Calculated properties

Formula	Symmetry	System	lab value	Theory	Remark	Result
Nb6GaPt	Pm-3	-	-	GGA-PBEsol	-	formation energy per atom -0.33 eV per atom
Sc4Au2TlCd	P4/mmm	1:1 superlattice	-	HSE06	-	formation energy per atom -0.61 eV per atom
rocksalt magnesium selenide	-	-	MgSe (zinc blende, F-43m): band gap 4.05 eV (300 K)	HSE06	-	computed E_gap 2.65 eV
Ca4CdSnPb	R3m	1 + 1 superlattice	-	MACE-MPA-0 (machine-learned potential)	-	formation energy per atom -0.53 eV per atom
FeCoRuGe	R-3m	2:2 superlattice	-	r²SCAN	-	crystal density 9.586 g/cm3; average nearest-neighbor distance 2.501 Å; a-axis length 4.119 Å; c 20.41 Å; Co–neighbour distance averaged over the 8 closest atoms 2.516 Å; Ru–neighbour distance averaged over the 8 closest atoms 2.548 Å
CrWMn2O8	C2/m	2:2 superlattice	-	r²SCAN	-	formation energy per atom -2.10 eV per atom
ordered AlSb0.5As0.5	P-6m2	1:1 superlattice	-	PET-OMAD-S (machine-learned potential)	-	polycrystalline shear modulus in the Voigt-Reuss-Hill approximation 21.22 GPa; Hill Young's modulus E_H 58.01 GPa; highest Γ-point phonon frequency of the simulation cell 309.5 cm⁻¹; VRH Poisson's ratio 0.367; longitudinal wave velocity of the polycrystalline aggregate 4.459 km s⁻¹; transverse elastic wave velocity in the polycrystal 2.043 km s⁻¹
ZrCr2Se	Cmcm	-	-	HSE06	not the ground state; doubtful	volume per atom 15.7 Å3/atom
SrAgBiS3	P21/m	-	-	r²SCAN	-	formation energy per atom -1.00 eV per atom
MgAl2Se4	I-4	-	-	r²SCAN	doubtful	reciprocal of the direction-averaged inverse hole effective mass 1.327 m_0
tin antimonide (SnSb)	Pmma	3:3 superlattice	-	LDA	doubtful	DOS within ~0.4 eV of E_F 0.449 states/eV per atom
Co2HfSiGe	P4/mmm	2:2 superlattice	-	MACE-MPA-0 (machine-learned potential)	-	polycrystalline shear modulus in the Voigt-Reuss-Hill approximation 84.11 GPa; Hill Young's modulus E_H 218.6 GPa; VRH Poisson's ratio 0.299; longitudinal wave velocity of the polycrystalline aggregate 5.594 km s⁻¹; transverse elastic wave velocity in the polycrystal 2.995 km s⁻¹; Debye temperature derived from elastic moduli 412.6 K
NbIrNi4	F-43m	-	-	PET-OMat-S (machine-learned potential)	-	polycrystalline shear modulus in the Voigt-Reuss-Hill approximation 114.3 GPa; Hill Young's modulus E_H 295.2 GPa; elastic stiffness constant C11 383.1 GPa; elastic stiffness constant C12 162.9 GPa; elastic stiffness constant C44 117.2 GPa; VRH Poisson's ratio 0.292
Sc4AuAg2Cd	R-3m	-	-	optPBE-vdW	-	volume per atom 20.6 Å3/atom
hcp tin	P6_3/mmc	-	-	GW (G₀W₀@PBEsol)	-	DOS within ~0.4 eV of E_F 0.520 states/eV per atom
LaAuInGa2	Imm2	-	-	HSE06	-	computed E_gap 0.00 eV
ordered Sr0.5Ca0.5AgAs0.5P0.5	P3m1	1:1 superlattice	-	HSE06	-	electron band mass 0.06 m_0
LaAg2AlIn	P4/mmm	2:2 superlattice	-	PET-OMat-S (machine-learned potential)	-	bulk modulus B_0 66 GPa
CuCNS	P6_3mc	-	a = 3.856, c = 10.97 Å (β, 2H, single crystal, X-ray diffraction); CuCNS (phase not stated): density 2843 kg/m³ (298 K)	HSE06	-	a-axis length 3.888 Å; c 10.94 Å; crystal density 2.820 g/cm3; average nearest-neighbor distance 1.476 Å; mean shortest distance from S to any other atom 1.656 Å
ordered HfZr0.5Ti0.5N	P2/m	2:2 superlattice	-	GGA-PBEsol	-	formation energy per atom -1.35 eV per atom
ordered Si0.5Ge0.5S2	P-3m1	1:1 superlattice	-	r2SCAN+D3(BJ)	-	computed E_gap 0.99 eV
SnAsSe3	-	sheet, two layers, parallel, Se over Se	-	LDA	-	DOS within ~0.2 eV of E_F 0.536 states/eV per atom
PtMn4	I4/m	-	-	LDA	not the ground state; doubtful	DOS within ~0.4 eV of E_F 1.466 states/eV per atom
Po2Bi2S	-	atomically thin sheet	-	r2SCAN+D3(BJ)	-	ionization energy 5.09 eV